F4 Mg1 Sn1 in No. 2 / r²SCAN / ΔEf -3.09 eV per atom
Hg1 O1 Ti2 in No. 166 / r²SCAN / ΔEf -1.37 eV per atom